Computed values

Crystal & Case & Theory & CBM depth below vacuum [eV] \\
\hline
diamond cubic Si (311) & H-terminated 6.6 Å slab & DFT-LDA & 3.61 \\